Calculated properties

At the r2SCAN meta-GGA level, GaP (F-43m) with C replacing 3.12% of the P atoms (7.7×10²⁰ cm⁻³) (periodically repeated neutral dopants, lattice constants fixed at the undoped r2SCAN values, no SOC) (remark: not checked against measurements) shows a p/NA of 1. At the LAK on r²SCAN geometries level, 3C-SiC (F-43m) at a substitutional Be doping level of 7.6×10²⁰/cm³ (1.56% of Si sites) (non-SOC calculation, ordered array of charge-neutral dopants, undoped r2SCAN cell parameters, dopant point group 3m) (remark: not checked against measurements; another form is close in energy, and other methods may prefer it; one dopant per cell can't show mixed charge states) shows a p/NA of 1. According to r2SCAN meta-GGA, F-43m BP with [Be_B] = 1.3×10²¹ cm⁻³ (3.12% of B sites) (periodically repeated neutral dopants, lattice constants fixed at the undoped r2SCAN values, no SOC) (remark: not checked against measurements) has a p/NA of 1. According to TASK on r²SCAN geometries, GaAs (F-43m) with Sn replacing 3.12% of the As atoms (6.9×10²⁰ cm⁻³) (periodically repeated neutral dopants, lattice constants fixed at the undoped r2SCAN values, no SOC) (remark: not checked against measurements) has a p/NA of 1. At the TASK on r²SCAN geometries level, ZnSe (F-43m) with As on 6.25% of the Se sites (1.4×10²¹ cm⁻³) (periodic array of neutral dopants, at the undoped r2SCAN lattice, no spin-orbit coupling) (remark: not checked against measurements) shows a p/NA of 1. At the LAK on r²SCAN geometries level, InSb (F-43m) with C replacing 6.25% of the Sb atoms (9.0×10²⁰ cm⁻³) (periodic doping, neutral charge state, lattice vectors held at pristine r2SCAN+rVV10 values, SOC off) (remark: not checked against measurements) shows a p/NA of 1. At the TASK on r²SCAN geometries level, heavily doped Ge (Fd-3m) with Cd substituting for 0.781% of the host atoms (3.4×10²⁰ cm⁻³) (neutral dopants in a periodic supercell, undoped r2SCAN lattice parameters, without SOC, CBM taken at L) (remark: not checked against measurements; one dopant per cell can't show mixed charge states) shows a p/NA of 2. According to r2SCAN meta-GGA, ZnSe (F-43m) with P replacing 1.56% of the Se atoms (3.4×10²⁰ cm⁻³) (periodically repeated neutral dopants, lattice constants fixed at the undoped r2SCAN values, no SOC) (remark: not checked against measurements) has a p/NA of 1. According to r2SCAN meta-GGA, SiGe (F-43m) with Be replacing 3.12% of the Ge atoms (7.3×10²⁰ cm⁻³) (chemically ordered alloy, periodic neutral impurities, r2SCAN lattice of the undoped host, spin-orbit coupling neglected) (remark: not checked against measurements) has a p/NA of 2. At the r2SCAN meta-GGA level, GaAs (F-43m) with Ca on 6.25% of the Ga sites (1.4×10²¹ cm⁻³) (periodic array of neutral dopants, at the undoped r2SCAN lattice, no spin-orbit coupling) (remark: not checked against measurements) shows a p/NA of 1. According to HSE06 on r²SCAN geometries, AlSb (F-43m) with Si replacing 3.12% of the Sb atoms (5.4×10²⁰ cm⁻³) (periodic doping, neutral charge state, lattice vectors held at pristine r2SCAN+rVV10 values, SOC off) (remark: not checked against measurements) has a p/NA of 1 and a computed host bandgap before doping of 1.739 eV.